Computed values

We ran r2SCAN+rVV10 on the reaction Nb-O + H2S → Nb-SH + H-O of one molecule with one Nb-O bond in amorphous phase of Nb2O5 (after reaction at a typical 1.94 Å bond between the Nb under attack (7 O neighbors) and the leaving O (2 Nb neighbors, bond angle 166°)) (remark: a learned potential made the glass; other bonds change too; the attacked bond doesn't fully break) and found that its net Bader charge of the niobium atom under attack is 2.75 e, its partial charge (Bader) on the leaving O is -1.26 e, its Bader charge of the sulfur from the molecule is -0.32 e and its atoms-in-molecules (AIM) net charge of the transferred hydrogen is 0.65 e.